At the GGA-PBEsol level, Ir₂TbB₂ (100) [Fddd] (4.4 Å slab) shows a surface energy of 2.1 J/m².

At the HSE level, Ta₄SiSe₈ (001) [F-43m] (10.3 Å slab) shows an ionization potential of 4.8 eV.